{"formula": "Ca1 Si1 Sr1", "sg": "Pnma, no. 62", "case": "neutral V_Sr, 24 atoms/cell", "xc": "PBE", "remark": "doubtful: the moment doesn't fit the electron count, so bands are partly filled on this k-mesh", "total spin moment m_s of the cell [μB]": 1.568, "largest on-site spin moment [μB]": 0.395}
{"formula": "wurtzite zinc sulphide", "sg": "P6_3mc, no. 186", "case": "P_S, 1-in-18 replacement", "xc": "revPBE", "remark": "doubtful: the moment doesn't fit the electron count, so bands are partly filled on this k-mesh", "total spin moment m_s of the cell [μB]": 0.847, "largest on-site spin moment [μB]": 0.321}
{"formula": "Mg4HfN4", "sg": "P-43m", "case": "neutral Hf-on-Mg antisite (site 1 of 2), 36-atom cell", "xc": "PBE", "remark": "doubtful: the moment doesn't fit the electron count, so bands are partly filled on this k-mesh", "total spin moment m_s of the cell [μB]": 0.876, "largest on-site spin moment [μB]": 0.278}
{"formula": "Cd1 Mg1 S2", "sg": "P3m1, no. 156", "case": "As_S (next to 3 Cd and 1 Mg), 1-in-18 replacement", "xc": "r²SCAN", "total spin moment m_s of the cell [μB]": 1, "largest on-site spin moment [μB]": 0.282}
{"formula": "Al5 As3 Ga1 P3", "sg": "P3m1, no. 156", "case": "neutral V_Al (site 2 of 5), 48 atoms/cell", "xc": "r²SCAN", "remark": "doubtful: the moment doesn't fit the electron count, so bands are partly filled on this k-mesh", "total spin moment m_s of the cell [μB]": 1.736, "largest on-site spin moment [μB]": 0.205}
{"formula": "Cl4 Cs2 In1 Li1", "sg": "P4mm, no. 99", "case": "S_Cl (next to 1 Li), 1-in-16 replacement", "xc": "PBEsol", "total spin moment m_s of the cell [μB]": 1, "largest on-site spin moment [μB]": 0.403}
{"formula": "Li2NbSbO6", "sg": "R3", "case": "neutral Li-on-Nb antisite, 40-atom cell", "xc": "PBE", "total spin moment m_s of the cell [μB]": 4, "largest on-site spin moment [μB]": 0.543}
{"formula": "Ge2 N8 Si1 Sn3", "sg": "Pm, no. 6", "case": "vanadium substitutional on Sn (site 1 of 3), doped with 11.1% vanadium", "xc": "r²SCAN", "total spin moment m_s of the cell [μB]": 0.999, "largest on-site spin moment [μB]": 0.944}
{"formula": "Mg1 O6 Zn5", "sg": "R3, no. 146", "case": "Cu_Zn (site 3 of 3), 1-in-10 replacement", "xc": "PBE", "total spin moment m_s of the cell [μB]": 0.998, "largest on-site spin moment [μB]": 0.578}
{"formula": "Hf3 O8 Zr1", "sg": "P-42m, no. 111", "case": "neutral V_Hf (site 1 of 2), 24 atoms/cell", "xc": "PBEsol", "total spin moment m_s of the cell [μB]": 4, "largest on-site spin moment [μB]": 0.550}
{"formula": "BN (boron nitride)", "sg": "P-6m2, no. 187", "case": "neutral N_i, 36 atoms/cell", "xc": "rev-vdW-DF2", "total spin moment m_s of the cell [μB]": 0.998, "largest on-site spin moment [μB]": 0.143}
{"formula": "Al1 As2 In3 P2", "sg": "Pm, no. 6", "case": "neutral V_Al, 32 atoms/cell", "xc": "PBEsol", "remark": "doubtful: the moment doesn't fit the electron count, so bands are partly filled on this k-mesh", "total spin moment m_s of the cell [μB]": 0.765, "largest on-site spin moment [μB]": 0.076}
{"formula": "C2 Hf1 Si1", "sg": "R3m, no. 160", "case": "In_Si, 1-in-7 replacement", "xc": "PBEsol0", "remark": "doubtful", "total spin moment m_s of the cell [μB]": 0.248, "largest on-site spin moment [μB]": 0.012}
{"formula": "ε-indium monoselenide", "case": "Ge_In (site 2 of 2), +1.5% biaxial strain in the (0001) plane, 1/16 doping", "xc": "PBE+D3(BJ)", "remark": "doubtful: the moment doesn't fit the electron count, so bands are partly filled on this k-mesh", "total spin moment m_s of the cell [μB]": 0.770, "largest on-site spin moment [μB]": 0.074}
{"formula": "α-silicon nitride", "case": "Se_N (site 1 of 4), 1-in-16 replacement", "xc": "PBE+D3(BJ)", "total spin moment m_s of the cell [μB]": 1, "largest on-site spin moment [μB]": 0.196}
{"formula": "O7 Sc1 Si2 Y1", "sg": "C2, no. 5", "case": "Fe_Si, 1-in-6 replacement", "xc": "PBE", "total spin moment m_s of the cell [μB]": 4, "largest on-site spin moment [μB]": 2.704}